Calculated properties

PBE run on C15 LaPt2 finished: net moment = 0.0 μB per atom
r²SCAN run on Zn2Be5Se2I10 (P1) finished: energy of formation = -0.7 eV per atom
HSE06 run on La2NiRuO6 (P21/c) finished: computed least direct gap = 1.81 eV, density = 7.21 g/cm³
rev-vdW-DF2 run on CuBr3 (P-1) finished: net moment = 0.0 μB per atom